Computed values

HSE06-D3(BJ)//r²SCAN+rVV10 with a ωB97M-V cluster correction gives the etch step (*Si)(*SiH)2SiH + HBr(g) → (*Si)(*SiH)SiHBr + *SiH2 (HBr breaking the Si-Si chain bond) on H/Si(110) at a coverage of one H on every top-layer Si atom (1.25 nm² cell) (remark: not checked against measurements) a pre-reaction adsorption energy (negative = favorable) of -0.15 eV and a relative energy of the product (separated reactants = 0) of -0.05 eV. r²SCAN+rVV10 gives wurtzite-structure AlN with 16.7% of its cation sites occupied by Sc ((0001) film at -1% biaxial strain, one quasi-random Al40Sc8N48 cell) an effective coordination number of Al of 4.0, a mean bond distance of Al to its bonded neighbours of 1.890 Å, an effective coordination number of Sc of 4.0, a mean bond distance of Sc to its bonded neighbours of 2.054 Å, an effective coordination number of N of 3.9 and a mean bond distance of N to its bonded neighbours of 1.907 Å.